Calculated properties

Q: What does PBEsol on HSE06 geometries give for the point defect Y_{Sn} in rutile tin(IV) oxide (space group No. 136) (charge 0, spin 1/2, about Cs symmetry, nucleus: Sn with 6 O at 1.99 to 2.15 Å, 2.15 Å from the atom with the most spin) (remark: the isotropic part lacks core polarization)?
A: The isotropic ¹¹⁹Sn hyperfine coupling constant A_iso is 128 MHz and the axial component b of the tin-119 hyperfine tensor (A∥ = A_iso + 2b) is 2.96 MHz.